Simulation summary

We ran PBEsol on an Ag_Zn center in ilmenite-type ZnSiO3 in #148 (1 in 8) and found that its net spin magnetization integrated over the cell is 1 Bohr magnetons and its maximum spin magnetic moment on a single atom is 0.434 Bohr magnetons.

When a Pd_Co center in TiCoNiZn in #216 (1 in 8) is calculated with MVS (remark: doubtful), the net spin magnetization integrated over the cell is 7.824 Bohr magnetons and the maximum spin magnetic moment on a single atom is 1.059 Bohr magnetons.

We ran AM05 on a Zr_Ta center in Na2LiTaS4 in #111 (1 in 4) and found that its net spin magnetization integrated over the cell is 1 Bohr magnetons and its maximum spin magnetic moment on a single atom is 0.195 Bohr magnetons.

We ran PBEsol+SOC on a Sb_Mg center in Mg2CdS2Se in #36 (1 in 12) and found that its net spin magnetization integrated over the cell is 0.989 Bohr magnetons, its maximum spin magnetic moment on a single atom is 0.268 Bohr magnetons and its maximum on-site orbital magnetic moment (absolute value) is 0.037 Bohr magnetons.

When a Cu_Ni center in K2NiF4-type Rb2NiF4 (1 in 4) is calculated with r²SCAN+rVV10, the net spin magnetization integrated over the cell is 1 Bohr magnetons and the maximum spin magnetic moment on a single atom is 1.722 Bohr magnetons.

We ran r2SCAN on a neutral v_V center in ZrVO4 in #13 (24-atom cell) and found that its net spin magnetization integrated over the cell is 1 Bohr magnetons and its maximum spin magnetic moment on a single atom is 0.359 Bohr magnetons.

When a C_N center (5-fold site) in Ca2NbN3 in #36 (16.7% C) is calculated with r²SCAN+D3(BJ)-ATM, the net spin magnetization integrated over the cell is 1 Bohr magnetons and the maximum spin magnetic moment on a single atom is 0.476 Bohr magnetons.

When a neutral O interstitial in SrMnTeO6 in P312 (27-atom cell) is calculated with mTASK, the net spin magnetization integrated over the cell is 9 Bohr magnetons and the maximum spin magnetic moment on a single atom is 3.218 Bohr magnetons.

We ran N12 on a neutral V_In center (site 1 of 2) in RbScIn2Cl6 in #146 (30-atom cell) and found that its net spin magnetization integrated over the cell is 0.998 Bohr magnetons and its maximum spin magnetic moment on a single atom is 0.333 Bohr magnetons.

We ran PBEsol on a neutral V_Ag center in NaAgF2 in #194 (32-atom cell) and found that its net spin magnetization integrated over the cell is 1.001 Bohr magnetons and its maximum spin magnetic moment on a single atom is 0.435 Bohr magnetons.

We ran r2SCAN on a neutral Ru vacancy in TiRuO3 in R-3 (40-atom cell) and found that its net spin magnetization integrated over the cell is 2 Bohr magnetons and its maximum spin magnetic moment on a single atom is 0.298 Bohr magnetons.

When a Fe_Ti center in monoclinic Ba2TiO4 (1 in 4) is calculated with PBEsol, the net spin magnetization integrated over the cell is 4 Bohr magnetons and the maximum spin magnetic moment on a single atom is 2.704 Bohr magnetons.

When a neutral Cl_i center in RbLiTeCl6 in #149 (27-atom cell) is calculated with r²SCAN+D4, the net spin magnetization integrated over the cell is 1 Bohr magnetons and the maximum spin magnetic moment on a single atom is 0.612 Bohr magnetons.

We ran PBEsol on vanadium replacing Ge (6-fold site) in monoclinic CaGe2O5 (1 in 8) and found that its net spin magnetization integrated over the cell is 1 Bohr magnetons and its maximum spin magnetic moment on a single atom is 0.796 Bohr magnetons.

When a neutral Sb_In center (site 3 of 3) in In2GaAlSb4 in #115 (32-atom cell) is calculated with r2SCAN, the net spin magnetization integrated over the cell is 0.000 Bohr magnetons and the maximum spin magnetic moment on a single atom is 0.000 Bohr magnetons.

We ran r²SCAN+D3(BJ)-ATM on a Ge_P center (site 4 of 5) in In4Al2NP5 in #6 (1 in 10) (remark: doubtful: the moment doesn't fit the electron count, so bands are partly filled on this k-mesh) and found that its net spin magnetization integrated over the cell is 0.639 Bohr magnetons and its maximum spin magnetic moment on a single atom is 0.148 Bohr magnetons.

When an Ag_Hg center (next to 4 Te) in Hg4STe3 in #115 (1 in 16) is calculated with r2SCAN (remark: doubtful: the moment doesn't fit the electron count, so bands are partly filled on this k-mesh), the net spin magnetization integrated over the cell is 0.511 Bohr magnetons and the maximum spin magnetic moment on a single atom is 0.065 Bohr magnetons.

We ran r2SCAN on Au substituting for Ge (site 2 of 3) in CaGeO3 wollastonite in P-1 (1 in 6) and found that its net spin magnetization integrated over the cell is 1 Bohr magnetons and its maximum spin magnetic moment on a single atom is 0.493 Bohr magnetons.

We ran r2SCAN on a neutral V_In center in Rb2LiInF6 in #225 (40-atom cell) and found that its net spin magnetization integrated over the cell is 3 Bohr magnetons and its maximum spin magnetic moment on a single atom is 0.378 Bohr magnetons.

We ran PBEsol on Br substituting for Fe (site 1 of 2) in FeSi2 in Cmce (4.17% Br) and found that its net spin magnetization integrated over the cell is 0.906 Bohr magnetons and its maximum spin magnetic moment on a single atom is 0.122 Bohr magnetons.

When a Ru_In center in chalcopyrite CuInSe2 in #122 (1 in 8) is calculated with r²SCAN+D3(BJ), the net spin magnetization integrated over the cell is 1 Bohr magnetons and the maximum spin magnetic moment on a single atom is 0.860 Bohr magnetons.

When a Bi_S center in CsHS in #87 (1 in 8) is calculated with r2SCAN, the net spin magnetization integrated over the cell is 1 Bohr magnetons and the maximum spin magnetic moment on a single atom is 0.393 Bohr magnetons.

When a Bi_Be center in zinc-blende BeS in #216 (3.7% Bi) is calculated with BEEF-vdW (remark: doubtful: the moment doesn't fit the electron count, so bands are partly filled on this k-mesh), the net spin magnetization integrated over the cell is 0.538 Bohr magnetons and the maximum spin magnetic moment on a single atom is 0.100 Bohr magnetons.

We ran r²SCAN+rVV10 on a neutral As_S center in LaAsS in #62 (48-atom cell) and found that its net spin magnetization integrated over the cell is 1 Bohr magnetons and its maximum spin magnetic moment on a single atom is 0.435 Bohr magnetons.

We ran r2SCAN on Sb substituting for Te in Y2Se2Te in Immm (1 in 7) and found that its net spin magnetization integrated over the cell is 1 Bohr magnetons and its maximum spin magnetic moment on a single atom is 0.502 Bohr magnetons.

We ran PBEsol on an Al_Ge center (site 2 of 2) in Mg3In2Ge3N8 in #81 (1 in 6) and found that its net spin magnetization integrated over the cell is 1 Bohr magnetons and its maximum spin magnetic moment on a single atom is 0.092 Bohr magnetons.

We ran PBEsol on a Na_Ba center (site 2 of 3) in gamma-Ba4Ta2O9 in #176 (1 in 8) (remark: doubtful) and found that its net spin magnetization integrated over the cell is 1 Bohr magnetons and its maximum spin magnetic moment on a single atom is 0.092 Bohr magnetons.

When a Ni_As center in BiAsSe3 in #160 (1 in 7) is calculated with AK13 (remark: doubtful: the moment doesn't fit the electron count, so bands are partly filled on this k-mesh), the net spin magnetization integrated over the cell is 2.67 Bohr magnetons and the maximum spin magnetic moment on a single atom is 1.344 Bohr magnetons.

We ran PBEsol+SOC on a Mn_V center in tetragonal scheelite BiVO4 in #88 (1 in 4) and found that its net spin magnetization integrated over the cell is 1.99 Bohr magnetons, its maximum spin magnetic moment on a single atom is 1.549 Bohr magnetons and its maximum on-site orbital magnetic moment (absolute value) is 0.030 Bohr magnetons.

We ran PBEsol on an Al_Ge center in a sheet of GeO (25% Al) and found that its net spin magnetization integrated over the cell is 1 Bohr magnetons and its maximum spin magnetic moment on a single atom is 0.089 Bohr magnetons.

We ran DD-RSH-CAM on a neutral V_Ca center in Ca2CrTaO6 in #12 (40-atom cell) (remark: not the ground state) and found that its net spin magnetization integrated over the cell is 10 Bohr magnetons and its maximum spin magnetic moment on a single atom is 2.607 Bohr magnetons.

We ran PBEsol on a Sb_S center (site 1 of 3) in γ-Li3PS4 (1 in 16) and found that its net spin magnetization integrated over the cell is 1 Bohr magnetons and its maximum spin magnetic moment on a single atom is 0.289 Bohr magnetons.